First-principles data

* Li4SnS4 (space group I41/amd): a learned potential, which relaxed it where DFT didn't MLIP-optimized volume 18.85 Å³ per atom, formation energy after relaxation with a machine-learned potential only -1.165 eV/atom, ML-potential energy above competing phases at the potential's own optimised structure 84 meV/atom
* hexagonal CFeN2 (space group P63/mmc): DFT-PBE magnetic moment per atom 0.00 Bohr magnetons per atom